First-principles data

Si–Si bond cleavage in the SiGeSn cluster model Si(SiH3)(SnH3)(OH)-SiH3 by F⁻ in aqueous solution (microsolvated by 3 extra waters, 1 mol/L etchant, associative route) was studied in ωB97M-V/SMD//B3LYP-D4 (remark: this method missed its lab check), where its electronic energy change from the isolated reactants to the product complex equals -117.7 kJ/mol. Ti–O bond cleavage by HCl in the titanium silicate cluster model Ti(OH)3-OSi(OH)3 in aqueous solution (3 additional explicit water molecules, 1 M preassociated etchant, incoming ligand binds to the metal first) was studied in ωB97M-V/SMD//B3LYP-D4 (remark: this method missed its lab check; includes the metal's uptake of water; the metal may hold too few waters; forms with a further bridge, which can be much lower, were left out), where its electronic energy change from the isolated reactants to the product complex equals -57.3 kJ/mol. Within ωB97M-V/SMD//B3LYP-D4, H2PO4⁻-assisted hydrolysis of the Si–N bond in Si(OH)3-NHSiH3 (a silicon nitride cluster model) in aqueous solution (microsolvated by 3 extra waters, 1 mol/L etchant, associative route) (remark: this method missed its lab check) is found to have an electronic energy change from the isolated reactants to the product complex of -82.5 kJ/mol. the Al–O bond-breaking reaction between H2PO4⁻ and Al(OH)2(H2O)-OSi(OH)3 (aluminum silicate in the cluster approximation) under aqueous conditions (3 added explicit waters, c(etchant) = 1 mol/L, via initial addition of the new group to the metal) was studied in ωB97M-V/SMD//B3LYP-D4 (remark: this method missed its lab check; includes the metal's uptake of water; the metal may hold too few waters; forms with a further bridge, which can be much lower, were left out), where its electronic energy change from the isolated reactants to the product complex equals -104.1 kJ/mol. Within ωB97M-V/SMD//B3LYP-D4, the breaking of the Si-O bond in a cluster model of SiO2, Si(OH)F2-OSiH3, by H3PO4 with H3O⁺ participation in the aqueous phase (associative mechanism, 3 additional explicit waters, preformed etchant complex at 1 mol/L) (remark: this method missed its lab check) is found to have an electronic energy change from the isolated reactants to the product complex of -22.5 kJ/mol. Si-Si bond cleavage in SiH2(OH)-SiH3 (a cluster model of silicon) by HF in aqueous solution (microsolvated by 3 extra waters, 1 mol/L etchant, associative route) was studied in ωB97M-V/SMD//B3LYP-D4 (remark: this method missed its lab check), where its electronic energy change from the isolated reactants to the product complex equals -146.6 kJ/mol. Sn–O bond cleavage in Sn(OH)3-OSn(OH)3 (a cluster model of SnO2) by H2O2 in aqueous solution with the reagent's O–O bond left intact (3 added explicit waters, c(etchant) = 1 mol/L, via initial addition of the new group to the metal) was studied in ωB97M-V/SMD//B3LYP-D4 (remark: this method missed its lab check; includes the metal's uptake of water; the metal may hold too few waters; forms with a further bridge, which can be much lower, were left out), where its electronic energy change from the isolated reactants to the product complex equals -111.0 kJ/mol. Within ωB97M-V/SMD//B3LYP-D4, Y–O bond cleavage in Y(OH)2(H2O)-OY(OH)2(H2O) (a cluster model of Y2O3) by H2O2 in aqueous solution with the reagent's O–O bond left intact (3 added explicit waters, c(etchant) = 1 mol/L, via initial addition of the new group to the metal) (remark: this method missed its lab check; includes the metal's uptake of water; the metal may hold too few waters; forms with a further bridge, which can be much lower, were left out) is found to have an electronic energy change from the isolated reactants to the product complex of -118.4 kJ/mol. Within ωB97M-V/SMD//B3LYP-D4, the aqueous cleavage of the Ti-N bond of Ti(OH)3-NHTi(OH)3 (a cluster model of the oxidised surface of a nitride of Ti) by HO2⁻ (keeping its O-O bond) (3 added explicit waters, c(etchant) = 1 mol/L, via initial addition of the new group to the metal) (remark: this method missed its lab check; includes the metal's uptake of water; the metal may hold too few waters; forms with a further bridge, which can be much lower, were left out) is found to have an electronic energy change from the isolated reactants to the product complex of -200.2 kJ/mol. the aqueous cleavage of the Ge-Si bond of Ge(SiH3)2F-SiH3 (a cluster model of SiGe) by OH⁻ (3 further explicit waters, etchant at 1 mol/L, associative path) was studied in ωB97M-V/SMD//B3LYP-D4 (remark: this method missed its lab check), where its electronic energy change from the isolated reactants to the product complex equals -87.8 kJ/mol. Si–Ge bond cleavage in SiH(GeH3)(OH)-GeH3 (a cluster model of SiGe) by HF in aqueous solution (microsolvated by 3 extra waters, 1 mol/L etchant, associative route) was studied in ωB97M-V/SMD//B3LYP-D4 (remark: this method missed its lab check), where its electronic energy change from the isolated reactants to the product complex equals -128.3 kJ/mol. Within ωB97M-V/SMD//B3LYP-D4, the Si-N cleavage reaction in silicon nitride wet etching by aqueous H2F3⁻ (model cluster Si(NH2)3-NHSiH3) (microsolvated by 3 extra waters, 1 mol/L etchant, associative route) (remark: this method missed its lab check) is found to have an electronic energy change from the isolated reactants to the product complex of -159.6 kJ/mol. the aqueous cleavage of the Si-O bond of Si-OH at a corner of the cage Si4O6, whose other corners bear H (a cluster model of SiO2) by HF with H3O⁺ (associative mechanism, 3 additional explicit waters, preformed etchant complex at 1 mol/L) was studied in ωB97M-V/SMD//B3LYP-D4 (remark: this method missed its lab check), where its electronic energy change from the isolated reactants to the product complex equals -42.7 kJ/mol. Within ωB97M-V/SMD//B3LYP-D4, the aqueous cleavage of the Sn-O bond of Sn(OH)3-OIn(OH)2(H2O) (a cluster model of an oxide of In, Ga, Zn or Sn, such as IGZO or ITO) by H3PO4 (3 further explicit waters, etchant at 1 mol/L, a path on which the metal first binds the new group) (remark: this method missed its lab check; includes the metal's uptake of water; the metal may hold too few waters; forms with a further bridge, which can be much lower, were left out) is found to have an electronic energy change from the isolated reactants to the product complex of -183.9 kJ/mol. F⁻-mediated splitting of SiH(GeH3)F-GeH3 (SiGe model cluster) at its Si–Ge bond under aqueous conditions (microsolvated by 3 extra waters, 1 mol/L etchant, associative route) was studied in ωB97M-V/SMD//B3LYP-D4 (remark: this method missed its lab check), where its electronic energy change from the isolated reactants to the product complex equals -148.2 kJ/mol. Within ωB97M-V/SMD//B3LYP-D4, the aqueous cleavage of the Al-O bond of [Al(OH)3-OSi(OH)3]⁻ (a cluster model of a silicate of Al) by H2O2 (keeping its O-O bond) (3 added explicit waters, c(etchant) = 1 mol/L, via initial addition of the new group to the metal) (remark: this method missed its lab check; includes the metal's uptake of water; the metal may hold too few waters; forms with a further bridge, which can be much lower, were left out) is found to have an electronic energy change from the isolated reactants to the product complex of -35.9 kJ/mol.